Simulation summary

2H-MoS2 (space group P63/mmc) with Cl replacing 2.08% of the S atoms (7.7×10²⁰ cm⁻³), bulk van der Waals crystal, ordered neutral dopants, lattice fixed at undoped-host r2SCAN+rVV10 values, m (Cs) site, without spin-orbit coupling by LAK on r²SCAN+rVV10 geometries (remark: not checked against measurements; another form is close in energy, and other methods may prefer it; other states lie between the host-like edges) → calculated shift in bandgap energy from the undoped to the doped crystal (host-like band edges) -0.013 eV
hydrogen interstitial close to the amorphous Al2O3/amorphous Si3N4 interface, on the a-Al2O3 side, 0.5 Å from interface 2, bonds: 1 O at charge +1, 2 Al at charge -1 by hybrid DFT (HSE06) (remark: one site in one model; the H stays a proton, with its electrons on the stack's own atoms) → total spin magnetization in charge state 0 1 μ_B, closest-neighbor bond length of the H atom, to N, charge state 0 1.017 Å, intrinsic atomic orbital (IAO) partial charge of H in charge state 0 0.32 e, largest atomic Hirshfeld spin population, on Al, charge state 0 0.35 μ_B
hexagonal La2O3(0001) dosed from the pristine state to 11.6 adsorbed HCl per nm², 1.20 nm² supercell by HSE06//r²SCAN+rVV10 (remark: a rebuilt layer, which a real surface needn't reach) → vacuum level offset between the modified and unmodified surfaces (modified minus unmodified), referenced to the bulk-like region of the slab 1.27 eV
reaction Ru(Me-amd)2(CO)2* → Ru(CH3NC(CH3)NCH2)(Me-amd)(CO)2* + H* on Ru(0001) precovered with 5.7 NH per nm², 1.59 nm² cell, Me-amd: N,N'-dimethylacetamidinate by r²SCAN+rVV10//rev-vdW-DF2 (remark: the same calculation in rev-vdW-DF2 missed its lab check on clean surfaces' barriers) → activation barrier relative to the adsorbed reactant 0.45 eV, saddle-point energy with respect to the gaseous reactant -3.66 eV
amorphous gallium zinc oxide with an atomic Ga:Zn ratio of 5:1, O atom (bonded to 3 Ga; 3.12 Å from the defect) at interstitial H (charge +1; as a hydroxyl; nearest metals Ga at 2.3 Å, Ga at 2.4 Å, Ga at 2.7 Å, Ga at 2.9 Å and Ga at 3.0 Å) by DFT (r2SCAN) (remark: such values missed their lab check; a learned potential made the glass) → ¹⁷O C_Q 4.78 MHz, EFG tensor asymmetry 0.58
dissociation of gaseous Co(CO)3(NO) into Co(CO)3 and NO by CCSD(T)//ωB97X-D3(BJ) (remark: not checked against measurements; some of this molecule's thresholds have a large triples correction; spin-contaminated) → BDE(0 K) 2.27 eV
reaction [Sn(C6H5O2)(H2O)2]⁺(aq) ⇌ [Sn(C6H4O2)(H2O)2](aq) + H⁺(aq), ligand, in any protonation state: catecholate by DLPNO-CCSD(T)/CBS//B3LYP-D4 plus ωB97M-V/SMD solvation with no outer waters and a literature proton hydration energy (remark: the same calculation in ωB97M-V/SMD missed its lab check; the method's mean absolute error on like measurements is 4.4 log units) → acid ionization constant (pK_a) at 25 °C -1.1
N in-diffusion at Si-terminated NiSi2(111), weakest-bound of 3 N adatoms per supercell (5.9 atoms/nm²), from its preferred subsurface site in the top 2.58 Å to its preferred site 2.58 to 5.16 Å below the surface, others still adsorbed by rev-vdW-DF2 (remark: not checked against measurements; the layer reconstructs the surface, and other reconstructions may be lower; a whole plane shifted sideways, so it may depend on the slab's size) → zero-point-exclusive overall barrier height 1.73 eV, shift in activation energy due to zero-point vibrations -0.03 eV, frequency factor at 300 °C 9.1e+12 s⁻¹
anatase titanium dioxide, substitutional Co on the Ti site (Co_{Ti}), μ_tot(q = +2) = 3 μB, μ_tot(q = +1) = 2 μB, q = +1 in a metastable atomic configuration by HSE06 + one-dimensional multiphonon theory (remark: the same atoms are lower as another defect; the spin is unsure; the carrier changes its orbital on the way; the host also self-traps holes; from an extrapolated curve; such values missed their lab check badly, and real capture can be far faster) → direct NMP hole capture cross section, 300 K, charge state +1 1.5e-15 cm², direct NMP hole capture cross section, 150 K, charge state +1 1e-15 cm², direct NMP hole capture cross section, 450 K, charge state +1 1.7e-15 cm², Cp (300 K, direct multiphonon capture, defect charge q = +1 before capture) 1.5e-08 cm³/s, local Arrhenius activation energy of the cross-section for capturing a hole at charge +1, near 300 K 0.01 eV
zinc telluride [F-43m], N–vacancy complex (N_{Te}–Va_{Te}), charge +1, Cs symmetry, atom: the defect's N, with 4 Zn as neighbours by DFT (r2SCAN) (remark: the structure may be metastable in r2SCAN; further local modes may be missing) → highest local vibrational mode (LVM) frequency with only this atom allowed to move 547 cm-1, Einstein wavenumber along the intermediate principal axis (all other atoms fixed) 498 cm-1, lowest vibrational wavenumber from the single-atom partial Hessian (all other atoms frozen) 456 cm-1
gaseous Rh(iPr-amd), name: (N,N'-diisopropylacetamidinato)rhodium by binary-encounter-Bethe (BEB) theory on G0W0 levels//ωB97X-D3(BJ) (remark: not checked against measurements; a ground state's spin is unsure; spin-contaminated) → maximum total electron-impact ionization cross section 37.8 Å², electron ionization (EI) cross-section peak energy 71 eV
gas-phase dissociative ionization e⁻ + Hf(NH2)(NMe2)2 → Hf(NH2)(NMe2) + NMe2⁺ (rearranged) + 2 e⁻ by r²SCAN-D4//ωB97X-D3(BJ) (remark: not checked against measurements) → 0 K thermochemical threshold energy 10.03 eV
HfO2(-111) (monoclinic, fluorinated, F coverage 18.3 nm⁻²), Co atom (bonded to 5 C and Co; one of 2 alike) of intact adsorbed dicobalt hexacarbonyl tert-butylacetylene, θ = 0.76 nm⁻² by r²SCAN ΔSCF on r²SCAN+rVV10 geometries (remark: its lab check passed, but had no case like this; the surface is metastable, as it has a lower form; its calibration, in a metal, may not carry over; a bond of the surface opens; less sure, as electrons probably drifted into a level that the hole pulls down; less sure for a transition metal in a compound) → Co 2p3/2 BE (vs. E_vac of the adsorbate-free surface, one-point calibration to experiment) 786.89 eV
clean InP(111)A-2×2, reaction Ga(CH3)3(g) → Ga(CH3)2* + CH3* (dissociative adsorption; Ga(CH3)2 goes to the P atom and CH3 to the In atom) at two bonded surface atoms (bare In and bare P), 1.80 nm² cell by ωB97M-V//r²SCAN+rVV10 (remark: not checked against measurements) → ΔE_ads before reaction (negative if bound) -0.85 eV, ΔE_rxn from the separated reactants to the product -1.29 eV
carbon [Fd-3m], Ag on a lattice site (Ag_{C}), charge 0, spin 3/2, about Td symmetry, nucleus: C with 4 C at 1.54 to 1.56 Å, 2.96 Å from the atom with the most spin, mean of 12 alike by hybrid DFT (HSE06) → smallest-magnitude principal component of the carbon-13 HFC tensor 2.84 MHz, ¹³C hyperfine principal value A2 (intermediate in magnitude) 3.98 MHz, ¹³C hyperfine principal value Azz (largest in magnitude) 4.17 MHz, core-polarization correction to the ¹³C Fermi-contact hyperfine coupling -0.68 MHz
Ga diffusion along the coincidence interface of Cu(111) with β-Si3N4(0001), matched at 9:1 surface cells, rotated by 0°, Si3N4 strained by -0.3% and -0.3% by RPBE (remark: the same calculation in r2SCAN missed its lab check; an idealized interface) → Em(Ga_Cu–V_Cu) along [-101] 0.96 eV, Em(Ga_Cu–V_Cu) along [1-21] 0.96 eV, Ga interstitial(cy) migration barrier along [-101] 1.62 eV, Ga interstitial(cy) migration barrier along [1-21] 1.62 eV
antipolar orthorhombic (Pbca) ZrO2 with Zn on 3.12% of the cation sites and compensating vacancies on 1.56% of the O sites, clamped to the polar phase's (111) plane at -2% biaxial strain, in its own lowest orientation, one quasi-random Zr31ZnO63 cell by DFT (PBEsol) (remark: not checked against measurements) → calculated bandgap (counting any defect levels) 3.59 eV
the second transition state in the aqueous oxidation of the Ge-Ge bond of Ge(GeH3)2(OH)-GeH3 (a cluster model of germanium) by H2O2 with HF, 3 further explicit waters, etchant at 1 mol/L, its parts already together, multistep oxidation; at this point: Ge-O forms, Ge-Ge breaks, O-O breaks and H transfer by ωB97M-V/SMD//B3LYP-D4 → Wiberg bond order between the central Ge and the leaving Ge 0.72, IAO partial charge of the central Ge 0.52 e, partial charge on the leaving germanium from intrinsic atomic orbital analysis 0.34 e
O dangling bond (one Hf back-bond) near the a-HfO2/1L-WS2 interface, 1.4 Å into the amorphous HfO2 from interface 1, total charge 0, reaction: O-H → bare O + H on a nearby anion by RPBE (remark: one path at one site in one model; not checked against measurements) → Ea (forward) 0.73 eV
the gas-phase dissociation La(NH2)(NEtMe)2⁺ → La(NH2)(NEtMe) + NEtMe⁺ (rearranged) by ωB97M-V//ωB97X-D3(BJ) (remark: not checked against measurements) → D(0 K) 2.21 eV
(10-10) α-quartz SiO2 bearing 7.6 vicinal OH groups per nm², etch step (*O)2SiF2 + HF(g) + NH3(g) → (*O)SiF3 + *OH + NH3(g) (HF breaking the Si-O back bond, with NH3 as the proton's relay; once the site has reacted with 1 HF), cell area 1.31 nm² by rev-vdW-DF2//r²SCAN+rVV10 (remark: not checked against measurements; a better way to the gas may need less) → desorption energy E_des of the volatile product 0.61 eV
non-crystalline In–Ga–Zn oxide with [In]:[Ga]:[Zn] = 3:2:1, Ga atom (bonded to 4 O; 2.47 Å from the defect) at interstitial H (charge +1; as a hydroxyl; nearest metals Ga at 2.5 Å, In at 2.7 Å, Zn at 2.8 Å, Ga at 3.1 Å and In at 3.1 Å) by LAK on r²SCAN geometries (remark: such values missed their lab check; a learned potential made the glass; includes a lasting rearrangement of the glass) → C_Q (e²qQ/h) of ⁷¹Ga -11.8 MHz
titanium carbide [Fm-3m], interstitial Ge diffusion by DFT (r2SCAN) → Bader charge on Ge at the saddle point 0.67 e, transition-state germanium magnetic moment 0 μ_B, V_rel (saddle point) 22.5 Å^3, nearest germanium-carbon distance at the transition state 1.80 Å, nearest germanium-titanium distance at the transition state 2.14 Å
polar o-Hf0.75Zr0.25O2 with 6.25% of the cations replaced by Mg and 3.12% of the O sites left vacant as compensation, fully relaxed, one Hf23Zr7Mg2O62 SQS, uniform switching through the tetragonal P4_2/nmc structure by r²SCAN+rVV10 (remark: this method missed its lab check; real films switch at far lower fields) → intrinsic Ec from the steepest slope of the path (forward) 11.3 MV/cm, intrinsic coercive field from the maximum slope of the switching path, backward 10.9 MV/cm
CaMgSi2O6 glass, reaction Mg-O + HF → Mg-F + H-O of one molecule with one Mg-O bond, at one 2 Å bond picked for a low transition state, with the attacked Mg bonded to 5 O, and the leaving O to 1 Si, 2 Mg and 1 Ca at angles of 93°, 113° and 118° to the bond, before the molecule comes by r²SCAN+rVV10 (remark: a learned potential made the glass) → QTAIM charge of the attacked Mg center 1.69 e, Bader charge of the leaving oxygen -1.62 e
amorphous gallium zinc oxide with an atomic Ga:Zn ratio of 1:2, Ga atom (with a share of the trapped electrons; neighbours O at 1.90, 1.91 and 1.94 Å; nearest metal Zn at 2.44 Å; 2.34 Å from the defect) at interstitial H (charge -1; as a hydroxyl; nearest metals Ga at 2.3 Å, Ga at 2.5 Å, Ga at 2.5 Å, Zn at 3.0 Å and Zn at 3.5 Å) by r²SCAN ΔSCF (remark: not checked against measurements; a learned potential made the glass; metals trap two of the electrons, and in HSE06 such forms are almost never as stable as charge +1; without the cell's charged background, about 0.2 eV higher per unit of positive charge) → Ga 2p core-level binding energy shift relative to the Ga average in the defect-free film -0.78 eV
polar o-Hf0.5Zr0.5O2 with 6.25% of the cations replaced by Mg and 3.12% of the O sites left vacant as compensation, (001)-oriented film at +2% epitaxial strain, biaxial, one Hf15Zr15Mg2O62 special quasirandom structure, uniform switching through the Pbcm phase, oxygen ions passing through the cation planes by r²SCAN+rVV10 (remark: this method missed its lab check; real films switch at far lower fields) → intrinsic Ec from the steepest slope of the path (forward) 25.0 MV/cm, intrinsic coercive field from the maximum slope of the switching path, backward 12.3 MV/cm
interstitial F in the subsurface of Al/Ru-terminated RuAl(110), 8 F* per cell, areal density 10.5 nm⁻², weakest-binding one moved to its minimum-energy site 2.15–4.3 Å under the surface, other F* staying adsorbed by RPBE on rescaled rev-vdW-DF2 geometries (remark: the same calculation in rev-vdW-DF2 missed its lab check on pure metals; metastable, as a structure with a displaced host atom lies over 1 eV lower; reference state: metastable, as a structure with a displaced host atom lies over 1 eV lower) → energy with respect to surface-adsorbed F 3.35 eV
HfZrO4 [Pc], La on Hf's site next to W on Hf's site, polar orthorhombic phase, Hf and Zr in alternate (001) planes, charge -2, spin 3/2, about C1 symmetry, nucleus: Hf with 7 O at 2.03 to 2.28 Å, 3.78 Å from the atom with the most spin by DD-PBE0 on HSE06 geometries → Voronoi atomic spin population ρ 0.009 electrons
CoSi2(111) (bare, Si-Co-Si termination), C atom (in C8H21N2Si; bonded to 2 H, N and C; one of 4 alike) of reacted SiH2(NEt2)2 (split into C8H21N2Si (on Co and Si) and H (on Co)), θ = 0.91 nm⁻² by r²SCAN ΔSCF on r²SCAN+rVV10 geometries (remark: not checked against measurements; other products may be lower) → core-level C 1s binding-energy shift (relative to C bonded to 2 H, N and C in gaseous SiH2(NEt2)2, after adding the adsorbate-free surface's work function) 0.07 eV
amorphous InGaZnO4 of low density (5.53 g/cm³), Ga atom (bonded to 4 O; 3.66 Å from the defect) (the higher in shift of 2 such) at an O vacancy with one H 4.3 Å away (charge +1; as H on metal; the missing O was bonded to 3 Ga and 1 Zn; the metals nearest to the vacant site are Ga at 2.1 Å, Zn at 2.2 Å, Ga at 2.4 Å, Ga at 2.5 Å and Ga at 3.1 Å) by DFT (r2SCAN) (remark: not checked against measurements; a learned potential made the glass; the structure isn't a minimum in HSE06; without the cell's charged background, about 0.2 eV higher per unit of positive charge; with the core hole its sign may differ) → Ga 1s binding energy shift without final-state effects, relative to the Ga average in the defect-free film -0.02 eV, Ga 1s BE shift (initial state only, same atom, defective minus pristine) 0.20 eV
luzonite-type AlGa3As4, substitutional Cu on the Al site (Cu_{Al}), alloy with an ordered atomic arrangement by hybrid DFT (HSE06) (remark: this method missed its lab check on levels) → ZPL position for electron capture by a center of charge -1 0.95 eV, reorganization energy for electron capture by the q = -1 defect 0.17 eV, mean phonon energy Eph for capture of an electron by the -1 charge state 21 meV, Huang–Rhys factor (lower bound) for electron capture in the -1 charge state 8.0, classical CC-diagram barrier to nonradiative electron trapping by a defect of charge -1 0.93 eV, peak photon energy emitted if electron capture by the -1 charge state is radiative 0.78 eV